First-principles data

compound; space group; case; experiment; theory; remark; bulk modulus [GPa]
Cr6SnSi; P3, No. 143; -; -; PET-OMat-S (machine-learned potential); -; 203
Nb3ZnIn2; P4/mmm, No. 123; on the lattice of Zr3ZnIn2; -; DFT (PBEsol); -; 80
Ba2Zn7Cd; P-4m2; -; -; PET-OMat-S (machine-learned potential); doubtful: it relaxed to a cell whose proportions differ from the given one's by over 8%; 38
Ti2Au2AlTl; P-4m2; -; -; r2SCAN meta-GGA; -; 121
SnGe8Si3; P3m1, No. 156; -; -; PET-MAD-S 1.6 (machine-learned potential); -; 65
ScTa3B4; Pmm2, No. 25; -; -; MACE-MPA-0 (machine-learned potential); -; 247
SrPtTeO6; P312; -; -; DFT (PBEsol); -; 105
MnCr2Co5; Cmmm, No. 65; -; -; SevenNet-0 (machine-learned potential); -; 173
SnGe5N8; F-43m; -; -; HSE06 hybrid DFT; -; 244
Zr2TiWSi4; Pm; -; -; MACE-MPA-0 (machine-learned potential); -; 155
Zr8NiPdGa2; P422, No. 89; -; -; MACE-MPA-0 (machine-learned potential); -; 107
K2ScH5; P4/mmm, No. 123; -; -; PET-OMat-S (machine-learned potential); -; 14
Ba4SrMgN2Bi2; Cmmm, No. 65; -; -; SevenNet-0 (machine-learned potential); -; 39
lithium aluminum selenide; Aem2, No. 39; -; -; PET-MAD-S 1.6 (machine-learned potential); -; 37
AgCd2AlS4; I-42m; -; -; PET-MAD-S 1.6+D3(BJ) (machine-learned potential); -; 65
ZnTl3AsSe4; P1, No. 1; -; -; PET-MAD-S 1.6+D3(BJ) (machine-learned potential); -; 32
C2H14F4O5TeZr; P-1, No. 2; -; -; rVV10; -; 22
SrRhAs; P213; -; -; SevenNet-0 (machine-learned potential); -; 70
palladium; -; -; bulk modulus 180.8 GPa (300 K); MACE-MPA-0 (machine-learned potential); -; 141
NbWAl10; P312, No. 149; -; -; r2SCAN meta-GGA; -; 129
Mg3WO6; R3, No. 146; -; -; r2SCAN meta-GGA; -; 162
Ti2Ta3Si4; P21/c, No. 14; -; -; PET-OMat-S (machine-learned potential); -; 171
BaAl2Ti2O8; P-3; -; -; rigid-ion Morse (force field); -; 66
Pt5Cu7; Cmmm, No. 65; on the lattice of Ni5Cu7; -; r2SCAN meta-GGA; -; 496